With LC-ωPBE-D3(BJ)/SMD//B3LYP-D4, we obtain for the aq. reaction producing SiH3(CH3) + SiF(OH)3 from HF + Si(OH)3(CH2SiH3) (undissociated molecules at 1 mol/L in pure water, no explicit solvent) (remark: checked against only a few measurements; the continuum hydrates HF too weakly) a G(products) − G(reactants) at 25 °C of -122.5 kJ/mol.
Calculations on P on Si's site next to a vacancy of O in α-quartz SiO2 (space group P3221) (charge 0, spin 1/2, about C1 symmetry, nucleus: P with 3 O at 1.60 to 1.64 Å, part of the defect, 2.62 Å from the atom with the most spin) with DD-PBE0 on HSE06 geometries yield a N↑ − N↓ in the atom's Voronoi cell of 0.283 electrons.
With scalar-relativistic r2SCAN, we obtain for an isolated pair of neutral He and S atoms (lowest electronic state found, spin-unrestricted) a ⟨S²⟩ at 1.2 Å of 0.00, a ⟨S²⟩ at 1.3 Å of 0.00, a ⟨S²⟩ at 1.4 Å of 0.00, a ⟨S²⟩ at 1.5 Å of 0.00, a ⟨S²⟩ at 1.6 Å of 0.00 and a ⟨S²⟩ at 1.8 Å of 2.01.
Calculations on the point defect Ru_Al in tetragonal titanium trialuminide (Al3Ti) (space group I4/mmm) (the 4d Al site, D022 structure) with GGA-PBEsol (remark: not checked against measurements) yield a formation energy relative to the most stable Ru site in the extreme Al-rich limit, where a native defect has zero formation energy of 2.39 eV, a formation energy relative to the most stable Ru site in the extreme Ti-rich limit, where a native defect has zero formation energy of 0.00 eV and a formation energy relative to the most stable Ru site, at the midpoint of the chemical potential range of 1.15 eV.
With r2SCAN-D4//ωB97X-D3(BJ), we obtain for the gas-phase DI process e⁻ + W(CO)5(N2) → 2e⁻ + W(CO)4(N2)⁺ + CO (remark: not checked against measurements) a thermochemical onset at 0 K of 10.38 eV.
With B2GP-PLYP-D3(BJ)//ωB97X-D3(BJ), we obtain for dissociative ionization of gaseous TaF2(NH2) by electron impact to give TaF2 + NH2⁺ + 2 e⁻ (remark: not checked against measurements; a ground state's spin is unsure) a thermochemical onset at 0 K of 15.65 eV.
Calculations on an O atom (bonded to 1 In and 2 Ga; 2.78 Å from the defect) at an O vacancy holding two H (charge 0; as two H on metals; the missing O was bonded to 3 In and 1 Zn; nearest metals Zn at 1.9 Å, In at 2.2 Å, In at 2.2 Å, In at 2.3 Å and Zn at 3.0 Å) in a-InGaZnO4 with LAK on r2SCAN geometries (remark: such values missed their lab check; a learned potential made the glass) yield a ¹⁷O QCC (C_Q) of 3.24 MHz.
Calculations on the gas-phase reaction WCl5 + H2O → WCl4(OH) + HCl with r2SCAN-D4//PBE0-D3(BJ) (remark: not checked against measurements; spin-orbit coupling is treated only roughly; the barrier from the reactants' complex may be much higher) yield a single-step enthalpy barrier at 298 K from separated reactants of 0.2 kJ/mol.
Calculations on the open [1-100] step on the (0001) surface of hexagonal elemental ruthenium (Ru) (space group P63/mmc) (unreconstructed, one layer high, from the vicinal (1 1 -2 11) surface with terraces 7.4 Å wide, mean of two alternating steps, mean over the Ru atoms with 9 neighbours within 3.15 Å) with GGA-PBEsol yield an outward displacement from the bulk position normal to the vicinal surface of -0.08 Å, an average change from bulk in the lengths of bonds to neighboring atoms of -1.3 % and a centre of gravity of the occupied d states referenced to the Fermi energy of -2.82 eV.
Calculations on BN (space group P63/mmc) (layered hexagonal structure) with rev-vdW-DF2 yield an a-axis lattice constant of 2.511 Å and a c-axis length of 6.542 Å.
With HSE06 on r2SCAN geometries, we obtain for an extra Ba atom in organosilicate glass (SiCOH) with one methyl group to each Si (charge +2, mean over cells) (remark: not checked against measurements; the glass is a bond-switching model; a saddle is unconfirmed) an energy barrier to migrate 10 Å from the most stable site of 1.28 eV.
With PBE0-D3(BJ)//ωB97X-D3(BJ), we obtain for the gas-phase dissociative electron attachment e⁻ + pyrimidine → C4H3N2 (SMILES [c]1cncnc1) + H⁻ (remark: not checked against measurements) a thermochemical onset at 0 K of 4.15 eV.
With r²SCAN, we obtain for an O atom (neighbours Ga at 1.82 Å (which has 4 O), Ga at 1.83 Å (4 O), Zn at 2.06 Å (4 O); 3.9 Å from the defect) at an O vacancy (charge 0; the missing O was bonded to 1 In, 1 Ga and 1 Zn; nearest metals Zn at 1.7 Å, In at 2.0 Å, Ga at 2.6 Å, Zn at 3.2 Å and Ga at 3.6 Å) in amorphous indium gallium zinc oxide with an atomic ratio of In:Ga:Zn = 1:3:2 (remark: not checked against measurements; a learned potential made the glass; with the core hole its sign may differ) an initial-state contribution to the O 1s binding energy shift from the average over O atoms in the defect-free film of -0.16 eV and an initial-state O 1s core-level shift (CLS) from the same atom's binding energy in the pristine structure of -0.46 eV.
With r2SCAN-D4//PBE0-D3(BJ), we obtain for the gas-phase reaction Ti(C5Me5)(OtBu)3 → Ti(C5Me5)(OH)(OtBu)2 + Me2C=CH2 (remark: not checked against measurements) a 298 K reaction enthalpy of 66.1 kJ/mol.
Calculations on the reaction N(surface) + 3 HCl(g) → 3 Cl(surface) + NH3(g) on originally bare GaN(10-10) in which 4.1 N per nm² were replaced by 3 Cl apiece (0.99 nm² cell) with RPBE//r2SCAN+rVV10 (remark: not checked against measurements; a rebuilt layer, which a real surface needn't reach) yield a mean ΔE_rxn from zero up to this coverage of -2.47 eV and an avg. reaction energy, initial coverage 3.0 nm⁻², final coverage as stated of -1.66 eV.
With harmonic transition-state theory on rev-vdW-DF2, we obtain for CH3O* → HCHO* + H* on Co/Si-terminated CoSi(100) (remark: this method missed its lab check on barriers) a base-10 logarithm of the forward reaction rate constant in s⁻¹ at 200 °C of 6.2, a base-10 logarithm of the forward reaction rate constant in s⁻¹ at 300 °C of 7.3, a base-10 logarithm of the forward reaction rate constant in s⁻¹ at 400 °C of 8.1 and a log10 of the reverse reaction rate per site in s⁻¹ at unit coverages and 300 °C of 10.9.